A Ga atom (bonded to 4 O; 3.65 Å from the defect) at interstitial H (charge -1; as a hydroxyl; nearest metals Ga at 2.5 Å, Ga at 2.6 Å, Ga at 2.9 Å, Ga at 3.2 Å and Ga at 3.2 Å) in Ga$_{2}$O$_{3}$ in the amorphous state was studied in r2SCAN (remark: not checked against measurements; a learned potential made the glass; it may ionize in a larger cell; metals trap two of the electrons; without the cell's charged background, about 0.2 eV higher per unit of positive charge; with the core hole its sign may differ), where its initial-state Ga 1s binding energy relative to the average for gallium in the defect-free film equals 0.08 eV and its ΔE$_{B}$(Ga 1s, initial state) with respect to the same site in the defect-free cell equals 0.01 eV.

A Ga atom (bonded to 4 O; to 5 O without the defect; 3.79 Å from the defect) at an O vacancy holding one H (charge -1; as H on metal; the missing O was bonded to 1 In, 1 Ga and 2 Zn; nearest metals Zn at 1.8 Å, Zn at 1.9 Å, Ga at 2.1 Å, In at 2.4 Å and In at 3.4 Å) in amorphous In-Ga-Zn oxide (In:Ga:Zn = 2:3:1) was studied in r2SCAN (remark: not checked against measurements; a learned potential made the glass; metals trap two of the electrons, and in HSE06 such forms are almost never as stable as charge +1; without the cell's charged background, about 0.2 eV higher per unit of positive charge; with the core hole its sign may differ), where its initial-state Ga 1s binding energy relative to the average for gallium in the defect-free film equals -0.10 eV and its ΔE$_{B}$(Ga 1s, initial state) with respect to the same site in the defect-free cell equals -0.13 eV.

A Ga atom (bonded to 4 O; 3.81 Å from the defect) at interstitial H (charge -1; as a hydroxyl; nearest metals Ga at 2.2 Å, Ga at 2.3 Å, Ga at 2.3 Å, Ga at 2.6 Å and Ga at 2.7 Å) in amorphous In-Ga-O with In:Ga = 1:5 was studied in r2SCAN (remark: not checked against measurements; a learned potential made the glass; metals trap two of the electrons, and in HSE06 such forms are almost never as stable as charge +1; includes a lasting rearrangement of the glass; without the cell's charged background, about 0.2 eV higher per unit of positive charge; with the core hole its sign may differ), where its initial-state Ga 1s binding energy relative to the average for gallium in the defect-free film equals -0.34 eV and its ΔE$_{B}$(Ga 1s, initial state) with respect to the same site in the defect-free cell equals -0.14 eV.

Within r2SCAN, a Ga atom (bonded to 4 O; 3.51 Å from the defect) at an O vacancy (charge 0; the missing O was bonded to 2 Ga and 1 Zn; nearest metals Ga at 1.5 Å, Ga at 1.6 Å, Zn at 3.3 Å, Ga at 3.3 Å and Ga at 3.5 Å) in amorphous Ga-Zn-O with Ga:Zn = 2:1 (remark: not checked against measurements; a learned potential made the glass; with the core hole its sign may differ) is found to have an initial-state Ga 1s binding energy relative to the average for gallium in the defect-free film of -0.48 eV and a ΔE$_{B}$(Ga 1s, initial state) with respect to the same site in the defect-free cell of -0.17 eV.